Calculated properties

Crystal & Space group & Case & Theory & Remark & Formation enthalpy [eV per atom] \\
\hline
Al3GaPAs2Sb & P1 & - & DFT (r2SCAN) & - & -0.50 \\
ordered Ga$_{0.5}$Al$_{0.5}$As & P2$_1$/m & - & MS2 & doubtful: it includes the strain energy of another functional's geometry & -0.28 \\
intermetallic ScAgPb & F-43m & - & DFT (LDA) & - & -0.37 \\
Ba$_2$N$_2$Br & C2/c & - & r2SCAN+SOC & doubtful: it includes the strain energy of another functional's geometry & -1.37 \\
rubidium gallium bromide (RbGaBr$_3$) & C2/m & - & r2SCAN+D3(BJ)-ATM & doubtful: it includes the strain energy of another functional's geometry & -1.57 \\
ordered Al$_{0.625}$In$_{0.375}$ & Amm2 & - & vdW-DF-C09 & - & 0.16 \\
RuCo2Al3 & P4/mmm & - & DFT (LDA) & - & -0.64 \\
RbCsSeF$_6$ & P3m1 & - & OFR2 & - & -2.23 \\
NbVN2 & Pmm2 & 3 + 3 superlattice & DFT (r2SCAN) & - & -1.26 \\
MnSeF & P3m1 & - & r2SCAN+rVV10 & - & -1.59 \\
intermetallic YPd$_2$Zn & Fm-3m & - & DFT (PBEsol) & - & -0.70 \\
tetragonal BeHgZn2S4 & #121 & - & WC & - & -0.73 \\